According to DFT (PBEsol), the coincidence interface of Al-terminated θ-CuAl2(001) with Ti(0001) (matched at 3:15 surface cells, rotated by 15°, Ti strained by 0.1% and -3.6%) (remark: not checked against measurements; an idealized interface; the partner is strained, as a thick film wouldn't be; the partner has distorted; the interface was relaxed in a higher electronic state; its electronic or magnetic state is unsure) has a work of separation for cohesive failure in the CuAl2, leaving its interfacial layer bonded to the other side of 2.40 J/m². At the r2SCAN+rVV10 level, the coincidence interface of Al-terminated θ-CuAl2(001) with O-terminated α-quartz SiO2(0001) (matched at 3:5 surface cells, rotated by 15°, SiO2 strained by 3.5% and -0.4%) (remark: not checked against measurements; an idealized interface; the partner is strained, as a thick film wouldn't be; a lower structure may exist; the partner has distorted; the bare oxygen-rich face may have a lower form) shows a work of separation for cohesive failure in the CuAl2, leaving its interfacial layer bonded to the other side of 2.76 J/m². According to RPBE+D4, the coincidence interface of Al-terminated θ-CuAl2(001) with two sheets of graphene (matched at 3:20 surface cells, rotated by 15°, graphene strained by 3.5% and -0.4%) (remark: not checked against measurements; an idealized interface; the partner is strained, as a thick film wouldn't be; a lower structure may exist; its dispersion energy is unsure) has a work of separation for cohesive failure in the CuAl2, leaving its interfacial layer bonded to the other side of 3.01 J/m².